Au₂Te₂Se (space group No. 12)
functional: DFT (PBEsol)
wavenumber of the lowest-lying optical phonon at the Brillouin zone centre (negative if imaginary): 32.61 cm-1

RbKSe6 (space group C2/m)
functional: r2SCAN meta-GGA
formation energy per atom: -0.46 eV/atom